Computed values

Calculations on tetragonal Sn2MgBeP4 (No. 121) with TASK yield a direction-averaged hole mass m_h (harmonic mean) of 0.294 m_e.

Calculations on trigonal Ga3In3P5As (No. 156) with PBEsol (remark: doubtful: the gap is so narrow that the bands may be inverted) yield a direction-averaged hole mass m_h (harmonic mean) of 0.140 m_e.